Calculated properties

Q: What does HSE12s give for an ultrathin sheet of Ge1 Sc2 Se4 (remark: doubtful)?
A: The VBM depth below vacuum is 5.31 eV.

Q: What does rSCAN give for an ultrathin sheet of S1 Se3 Ti2 (cell parameters taken from Sn2SSe3) (remark: doubtful: the cells may differ in a second way, such as a distortion that only some of them made, so their differences needn't come from the stated change)?
A: The VBM depth below vacuum is 6.18 eV.

Q: What does DFT (r2SCAN) give for a sheet of BiSb3SeTe5 (+2% uniaxial strain in its plane, at right angles to a shortest lattice vector) (remark: doubtful)?
A: The VBM depth below vacuum is 5.20 eV.

Q: What does DFT (LDA) give for an ultrathin sheet of S4 Se2 Sn3?
A: The VBM depth below vacuum is 6.41 eV.

Task: estimate the DFT (LDA) result for a sheet of Bi2Sb2STe5.
Answer: VBM depth below vacuum 5.16 eV

Q: What does rev-vdW-DF2 give for an ultrathin sheet of Mo2 S6 W1 (isotropic in-plane strain of +3%)?
A: The VBM depth below vacuum is 5.82 eV.

Task: estimate the SCAN result for an ultrathin sheet of Mo1 O6 W1 (isotropic in-plane strain of -1%) (remark: doubtful).
Answer: VBM depth below vacuum 9.09 eV

Task: estimate the HSE06@PBE result for an ultrathin sheet of Mo1 S3 Te1 W1 (isotropic in-plane strain of +0.8%) (remark: doubtful).
Answer: VBM depth below vacuum 6.01 eV